breaking of the Si-O bond in a cluster model of SiO2, Si(OSiH3)2F-OSiH3, on reaction with F⁻ in the aqueous phase, extra explicit waters: 3, etchant: 1 M, mechanism: associative; ωB97M-V/C-PCM//B3LYP-D4 (remark: this method missed its lab check; the change with temperature is unreliable); log10(k_Eyring/s⁻¹) per bond at 80 °C with 1 mol/L etchant: -0.9
NH3-assisted hydrolysis of the Al–O bond in the Al2O3 cluster model Al(OH)2(H2O)-OAl(OH)2(H2O) in aqueous solution, hydrolysis reaction, 3 additional explicit waters, etchant concentration 1 mol/L; PBE0-D3(BJ)/SMD//B3LYP-D4 (remark: this method missed its lab check; the change with temperature is unreliable; the metal has fewer neighbors than in many solids, so may react far more easily than its film; the metal may hold too few waters; ωB97M-V's barriers on metals are below measured ones; forms with a further bridge, which can be much lower, were left out); log10(k_Eyring/s⁻¹) per bond at 80 °C with 1 mol/L etchant: 6.4
reaction of the silicon oxynitride model cluster Si(NH2)(OH)2-OSiH3 with aqueous OH⁻ to break the Si–O bond, extra explicit waters: 3, etchant: 1 M, mechanism: associative; ωB97M-V/C-PCM//B3LYP-D4 (remark: this method missed its lab check; the change with temperature is unreliable); log10(k_Eyring/s⁻¹) per bond at 80 °C with 1 mol/L etchant: 5.7
wet-etch step in which HCl in water breaks the In-N bond of the InN cluster model In(OH)2(H2O)-NHIn(OH)2(H2O), 3 more waters included explicitly, 1 mol dm⁻³ etchant with its components already associated, metal first takes up the new ligand; PBE0-D3(BJ)/SMD//B3LYP-D4 (remark: this method missed its lab check; the change with temperature is unreliable; the metal has fewer neighbors than in many solids, so may react far more easily than its film; the metal may hold too few waters; ωB97M-V's barriers on metals are below measured ones; forms with a further bridge, which can be much lower, were left out); log10 of the reaction rate per bond in 1/s from the Eyring equation at 80 °C with the preassociated etchant complex at 1 M: 4.8